| crystal | space group | method | remark | formation enthalpy [eV per atom] |
|---|---|---|---|---|
| La<sub>4</sub>Pd<sub>2</sub>Sn<sub>5</sub> | C2/m | PET-OMAD-S (machine-learned potential) | - | -0.9 |
| ZrSnS2Se2 | C2/m | r2SCAN+rVV10 | doubtful: it includes the strain energy of another functional's geometry | -1.1 |
| Cd<sub>3</sub>HgZn<sub>2</sub>Te<sub>6</sub> | P3m1 | HSE06 hybrid DFT | - | -0.5 |
| Ba<sub>2</sub>P | Fd-3m | r2SCAN meta-GGA | - | -1.0 |
| BaAu<sub>2</sub>Sn<sub>2</sub> | P4/nmm | vdW-DF3-opt2 | doubtful: it includes the strain energy of another functional's geometry | -0.6 |
| TiNi<sub>2</sub>Al<sub>5</sub> | I4/mmm | HSE06 hybrid DFT | doubtful: it includes the strain energy of another functional's geometry | -0.6 |
| Sn<sub>2</sub>TiS<sub>4</sub>Se<sub>2</sub> | C2/m | vdW-DF-C09 | - | -0.8 |
| MgCoAs | Pnma | DFT-LDA | doubtful: it includes the strain energy of another functional's geometry | -0.4 |